When Zr3Se2 (I4/mmm) is calculated with r2SCAN, the density of states within about 0.4 eV of the Fermi level is 0.417 states/eV per atom.
When RuNi6Zn (P4/mmm) is calculated with OFR2, the density of states within about 0.4 eV of the Fermi level is 1.391 states/eV per atom.
When Ag_i[0] in BiAg4Ba2As3 (P-4m2) (calculated in a cell of 30 atoms) is calculated with BEEF-vdW, the density of states within about 0.4 eV of the Fermi level is 0.231 states/eV per atom.
When Pb_Ru in B2 RuTi (Pm-3m) (1/16 substitution) is calculated with MGGAC, the density of states within about 0.4 eV of the Fermi level is 0.348 states/eV per atom.